DFT results

We ran optB86b-vdW on a stack of MoSe2, WSe2 and WSe2 (bottom to top) in AbA BaB CbC stacking (stacking written from the bottom layer up, anion sites capitalized, lattice mismatch fully accommodated by strain) (remark: not checked against measurements) and found that its lattice constant is 3.295 Å, its interlayer binding energy (per interface) is 25.02 meV/Å², its electrostatic potential step (vacuum above minus below) is 90.1 mV and its out-of-plane 2D polarization (positive upward) is 0.798 pC/m.